Computed values

At the DFT-r2SCAN level, an O atom (bonded to 2 In, 1 Ga and 1 Zn at 1.95 to 2.37 Å) in amorphous InGaZnO4 of low density (5.53 g/cm³) (defect-free, quenched sample 7) (remark: such values missed their lab check; a learned potential made the glass) shows a ¹⁷O quadrupolar coupling constant C_Q of 2.89 MHz and a ηQ of 0.16.